C_Si defect near the polar-face SiO2/4H-SiC interface, 2.3 Å deep in a-SiO2 on C-face 4H-SiC (000-1), interface 2, 4 O neighbours
functional: HSE
remark: one site in one model; includes a wider rearrangement of the stack; involves a charge that breaks a bond of the interface's own; not converged with the cell's size; this method missed its lab check
transition level above valence band of 4H-SiC (0/-2): 2.72 eV
transition level below conduction band of 4H-SiC (0/-2): 0.41 eV
transition level above valence band of amorphous SiO2 (0/-2): 4.99 eV
transition level below conduction band of amorphous SiO2 (0/-2): 2.49 eV